First-principles data

- AgCu₃Ni₂Sn₂ (Amm2): DFT (PBEsol) average volume per atom 14 Å3/atom
- Ge₃Si₂Sn (Imm2): DFT (PBEsol) lattice constant a 4.042 Å, lattice constant b 12.12 Å, lattice parameter c 5.724 Å, ρ_calc 4.653 g/cm^3, mean nearest-neighbor separation 2.429 Å, d_min(Sn–first shell) 2.594 Å
- tetragonal As₂BaNi₂, -2% [001] uniaxial strain: MACE-MPA-0 (machine-learned potential) average volume per atom 20 Å3/atom
- AgInNi (P3m1), at the lattice parameters of NiCuIn: revPBE near-Fermi-level density of states (DOS, window half-width ≈ 0.4 eV) 0.512 states/eV per atom
- HfNiSi₂ (Pmma), at a pressure of 12 GPa: DFT (PBE) maximum first-shell Si–neighbour separation r_max 2.700 Å, change in cell volume -7.571 %
- WMo (Amm2), +1.5% uniaxial strain along [010]: PET-OMat-S (machine-learned potential) average volume per atom 16 Å3/atom
- Ga₂NP (Cm), +1.5% [001] uniaxial strain: DFT (PBEsol) average volume per atom 15 Å3/atom
- Fe3CoPtNi (P4mm): optB88-vdW net spin moment 1.8 Bohr magnetons per atom
- CTeZn₃ (P3m1): MACE-MPA-0 (machine-learned potential) average volume per atom 18 Å3/atom
- Mo2SSe2Te (P3m1), +0.8% biaxial strain in the (0001) plane: DFT (LDA) average volume per atom 20 Å3/atom
- O₆Pb₂SnZr (P4mm), +1% (110) biaxial strain: DFT (PBEsol) hole effective mass m_h* harmonically averaged over directions 0.992 m_e, E_strained − E_unstrained 1.936 meV atom⁻¹, mean biaxial stress (tension positive) 2.440 GPa
- B₄C₄CaTa (P4/m): MS2 (remark: doubtful: it includes the strain energy of another functional's geometry) formation energy per atom -0.1 eV/atom
- MoS₄Ti (P6̄m2): GFN1-xTB (tight binding) (remark: doubtful: it relaxed to a cell whose proportions differ from the given one's by over 8%) Hill-averaged shear modulus G_H 18.71 GPa, Young's modulus E in the Hill approximation 50.35 GPa, elastic stiffness constant C11 139.0 GPa, elastic stiffness constant C12 49.66 GPa, elastic stiffness constant C13 15.09 GPa
- ordered W₀.₅Mo₀.₅SSe (Cm), +1.6% [010] uniaxial strain: PBE+D3(BJ) lowest zone-centre optic mode frequency (negative when imaginary) 114.8 cm⁻¹, mean electronic dielectric constant ε_∞ 13.28, n_avg (long-wavelength limit, mean over directions) 3.644
- AgFe₅O₈ (Pmna): PBE+U average volume per atom 11 Å3/atom
- L12 Fe₃Pt (Pm3̄m): revPBE net spin moment 2.1 Bohr magnetons per atom [experiment: saturation moment per atom = 2.24 μB (Cu3Au type, 0 K, ordered state)]